Calculated properties

short-circuited TiC(111)/wz-GaN(0001)/TiC(111) heterostructure with each electrode terminated by its Ti plane, single-domain slab with 8 cation planes, TiC in the NaCl structure strained to fit it, atomically abrupt interfaces by r2SCAN+rVV10 (remark: not checked against measurements) → minimum in-plane principal strain applied to the electrode to match the film (positive for tension) 4.2 %, max. principal electrode strain for lattice matching to the film (tensile > 0) 4.2 %
MFM capacitor at V = 0 (film: Pca21 ZrO2 (001), both electrodes: MoN (0001) with Mo termination), 8 cation monolayers, single-domain state, abrupt contacts to NiAs-type MoN strained onto the film, P defined relative to centrosymmetric cubic fluorite by r2SCAN+rVV10 (remark: not checked against measurements) → minimum in-plane principal strain applied to the electrode to match the film (positive for tension) -7.6 %, max. principal electrode strain for lattice matching to the film (tensile > 0) 2.4 %